Computed values

Calculations on cubic Mg-Hf-Au compound MgHfAu2 (Fm-3m) with SevenNet-0 (machine-learned potential) yield a volume per atom of 18.8 Å^3/atom.

Calculations on monoclinic indium gallium thallium antimonide InGaTlSb3 (Cc) with HSE06 yield a volume per atom of 33.6 Å^3/atom.

With r2SCAN, we obtain for trigonal cesium yttrium mercury fluoride CsYHgF6 (P312) (uniaxial [0001] strain of +2%) a volume per atom of 22.7 Å^3/atom.

With LDA, we obtain for cubic beryllium oxide BeO2 (Pa-3) a volume per atom of 6.3 Å^3/atom.

With r2SCAN, we obtain for monoclinic lead germanide PbGe (C2/m) (pressurized to 2 GPa) a volume per atom of 30.4 Å^3/atom.

Calculations on hexagonal cesium zinc phosphide CsZnP (P-6m2) with MACE-MPA-0+D3(BJ) (machine-learned potential) yield a volume per atom of 28.2 Å^3/atom.

With LDA, we obtain for tetragonal gold gallium selenide AuGaSe2 (P42/m) (ε_biax = +2% in the (110) plane) a volume per atom of 27.6 Å^3/atom.

With PBEsol, we obtain for orthorhombic Al3InSb2As2 (Amm2) a volume per atom of 27.1 Å^3/atom.

Calculations on monoclinic molybdenum phosphide MoP2 (C2/m) with r2SCAN+D3(BJ) yield a volume per atom of 14.4 Å^3/atom.

With SevenNet-0+D3(BJ) (machine-learned potential), we obtain for tetragonal lithium indium gallium selenide Li2InGaSe4 (I-4) (pressurized to 4.5 GPa) a volume per atom of 22.0 Å^3/atom.

With r2SCAN+rVV10, we obtain for rhombohedral WSSe (R3m) (pressurized to 4 GPa) a volume per atom of 18.1 Å^3/atom.

With r2SCAN+D3(BJ)-ATM, we obtain for monoclinic yttrium phosphide YP5 (P21/m) a volume per atom of 20.1 Å^3/atom.

With PBEsol, we obtain for trigonal BeSrAsH (P3m1) a volume per atom of 15.8 Å^3/atom.

With optB88-vdW, we obtain for hexagonal Mg-Ti compound MgTi5 (P-6m2) (pressurized to 15 GPa) a volume per atom of 15.7 Å^3/atom.

With r2SCAN+rVV10, we obtain for trigonal lead zinc telluride PbZnTe2 (P3m1) a volume per atom of 34.3 Å^3/atom.

With r2SCAN, we obtain for hexagonal Ag-Sn compound Ag5Sn (P-62m) (ε_biax = -2% in the (0001) plane) a volume per atom of 17.8 Å^3/atom.